MnNi3Te3Se (R3m) by DFT (LDA) (remark: doubtful: it includes the strain energy of another functional's geometry) → mixing energy relative to MnNi$_{3}$Se$_{4}$ and MnNi$_{3}$Te$_{4}$ in the P$\bar{4}$3m structure 9.039 meV/atom